First-principles data

At the HSE06 level, a neutral Al-on-W antisite (Al_W) in Al₅W₂ in #127 (42-atom cell) shows an electronic density of states near the Fermi level (within about 0.4 eV) of 0.271 states/eV per atom. According to r2SCAN, a (11-20)-oriented EuRbS₂ surface in #166 (4.1 Å film) has an ionization potential (IP) of 4.77 eV. At the SCAN0 level, rhombohedral bismuth triselenide in #166 shows a theoretical largest gap near EF of 1.635 eV and a theoretical energy gap between occupied and unoccupied states of 1.635 eV. When Bi2Se3 (R-3m) is measured, the band gap is 0.3 eV (298 K). According to r2SCAN, a neutral O interstitial in Cd2SSe in R3m (48-atom cell, from the pure elements) has a ΔEf of 0.03 eV. At the SevenNet-0 (machine-learned potential) level, neutral F in an interstitial position (Fᵢ) in BaLiP in #194 (24-atom cell, from the pure elements) shows a ΔEf of -4.20 eV. At the HSE06 level, a (1 0 1)-oriented CoRu₄Hf₅ surface in #123 (6.3 Å film) shows an electronic density of states near the Fermi level (within about 0.2 eV) of 0.432 states/eV per atom. At the r2SCAN level, N on the O site (N_O) (site 2 of 2) in barium tin oxide (BaSnO₃) in #140 (1 in 18) (remark: doubtful) shows a total spin magnetic moment of the cell of 1 μ_B and a highest spin magnetic moment among all atomic sites of 0.588 μ_B. According to r2SCAN, a neutral Sc vacancy (site 4 of 5) in YSc5AlN7 in Cm (42-atom cell, from the pure elements) has a ΔEf of 9.96 eV. At the r2SCAN level, Si on the Al site (Si_Al) (site 2 of 2) in TiAl₄GeO₁₀ in #38 (12.5% Si) shows a lattice constant a of 9.598 Å, a unit-cell parameter b of 3.550 Å, a lattice constant c of 9.343 Å, a doped-site bond distance d_avg, averaged over the 6 nearest neighbours of 1.821 Å and an atomic volume change ΔΩ/Ω0 of -0.505 %. According to r2SCAN, neutral H in an interstitial position (Hᵢ) in Au₂SrBa₄O₈ in #139 (60-atom cell) has a maximum displacement of a host atom from its unrelaxed position of 0.733 Å. According to HSE06, the (100) surface of CaNi2O5 in Pmmn (7.2 Å film) has a magnetic moment per atom of 0.25 μ_B/atom. According to r2SCANh, a neutral native vanadium interstitial in VInCsCl₆ in #149 (27-atom cell) (remark: not the ground state) has a theoretical largest gap near EF of 0.858 eV, a theoretical energy gap between occupied and unoccupied states of 0.603 eV, a total spin magnetic moment of the cell of 8 μ_B and a highest spin magnetic moment among all atomic sites of 2.568 μ_B. According to PBEsol, a neutral Zn vacancy (next to 1 S, 1 Se and 2 Te) in Zn8SSeTe6 in Pmm2 (32-atom cell, from the pure elements) (remark: doubtful) has a ΔEf of 2.03 eV. According to HSE06, GaZr₂N in #166 has a theoretical band-gap energy of 0.00 eV. According to r2SCAN, a (10-11)-oriented Co₇Ti₆ surface in #166 (8.1 Å film) (remark: doubtful) has a surface energy per unit area of 2.53 J/m^2. According to HSE12, a (1 0 0)-oriented InSc₂Y₃N₆ surface in #12 (10.0 Å film) has a theoretical band-gap energy of 1.97 eV. At the r2SCAN level, IrSc₂O₆ in #136 shows a ΔEf of -2.38 eV per atom. According to PBEsol, V6Au in R-3 has an elastic stiffness coefficient c33 of 283.8 GPa, an elastic stiffness coefficient c44 of 54.86 GPa, a Poisson's ratio (Hill) of 0.355, a polycrystalline longitudinal sound velocity of 5.663 km s⁻¹, an aggregate shear-wave velocity VS of 2.682 km s⁻¹ and a Debye temperature ΘD from the average sound velocity of 377.3 K. According to r2SCAN+D3(BJ), a neutral Sr-on-Bi antisite in Sr3Bi2Se6 in R-3m (33-atom cell, from the pure elements) has a ΔEf of -2.90 eV. At the MN12-SX level, CuYMg in #189 shows an electronic density of states near the Fermi level (within about 0.4 eV) of 0.707 states/eV per atom. At the HSE06 level, a (11-20)-oriented BiSc₂S surface in #166 (3.8 Å film) shows a theoretical band-gap energy of 0.00 eV. At the HISS level, a sheet of ZnSn₃O₄ in #38 (1 layer) shows a theoretical minimum direct band gap of 3.767 eV and a mh* (harmonic average over directions) of 5.303 m₀. At the HSE12s level, a (0 0 1)-oriented SnCdGe₂O₆ surface in #15 (10.5 Å film) shows a theoretical band-gap energy of 2.71 eV. At the r2SCAN+SOC level, a (10-10)-oriented Rh₃HfGe₂ surface in #194 (3.7 Å film) shows an electronic density of states near the Fermi level (within about 0.2 eV) of 0.709 states/eV per atom.